Crystal, Symmetry, Method, Result
orthorhombic KCaBi, "Pnma, #62", r2SCAN with spin-orbit coupling, spin splitting at the valence edge in r2SCAN 0.000 meV; Rashba coefficient of the valence edge in r2SCAN 0.00 eV Å; spin splitting at the conduction edge in r2SCAN 0.000 meV; Rashba coefficient of the conduction edge in r2SCAN 0.00 eV Å; valley splitting of the valence edge in r2SCAN 0.000 meV
monoclinic V2As3, "C2/m, #12", DFT-r2SCAN, density 6.06 g/cm³; energy above competing phases 194 meV/atom; cohesive energy 3.92 eV/atom; states at Fermi level 0.33 per eV per atom
tetragonal ordered Hf0.5Ti0.5O2, "I-4m2, #119", DFT-HSE06, calculated least direct gap 4.07 eV
cubic PtZnGa, "F-43m, #216", DFT-r2SCAN, net moment 0.00 μB/atom